First-principles data

formula; symmetry; case; method; remark; result
La3Cu8Zn; P3m1; neutral Zn-on-Cu antisite (next to 6 Cu, 5 La and 1 Zn), 36-atom cell; HSE12s; -; density of states within about 0.4 eV of the Fermi level 0.457 states/eV per atom
NiIr3; -; (100) film, about 8 Å thick, with platinum in place of the outermost iridium; LDA; -; magnetic moment 0.0 μB/atom
Co5RuWNb; Pmm2; neutral tungsten-on-niobium antisite defect, relative to the pure elements, supercell of 32 atoms; r2SCAN+SOC; doubtful: it includes the strain energy of another functional's geometry; formation energy 0.6 eV
GaCu4Pd7; P-3m1; -; GAM; -; computed band gap 0.0 eV
Sr2ScBiO6; R-3; -; GGA-PBEsol; -; volume 14 Å³/atom
AgLi2NaI4; I-42m; -; GGA-PBEsol; -; bulk modulus 17 GPa
Sn2Ge3; I41; neutral Ge interstitial, 30-atom cell; HSEsol; -; density of states within about 0.4 eV of the Fermi level 0.121 states/eV per atom
PbSe2; I4/mcm; gold at the lead position, 1 of 8 replaced; PET-OMat-S (machine-learned potential); -; substitution energy 1.7 eV
Cu2Ni3Co2; I4mm; -; r²SCAN; -; "lattice constant a 2.466 Å; lattice constant c 24.93 Å"
barytocalcite CaBaC2O6 (0 1 0) surface; -; 7.8-Å-thick slab; r2SCAN+D3(BJ)-ATM; doubtful: it includes the strain energy of another functional's geometry; surface energy 0.9 J/m2
Cu3K2Ge5O14; P-1; lead at the germanium position (site 3 of 3), 1 of 5 replaced; r2SCAN+rVV10; -; "net spin moment of the cell 3 μB; largest spin moment on one atom 0.687 μB"
ordered Hf1.5Ti0.5Pd; P4mm; neutral vacant palladium site (8-fold site), supercell size: 24 atoms; SOGGA; -; density of states within about 0.4 eV of the Fermi level 0.781 states/eV per atom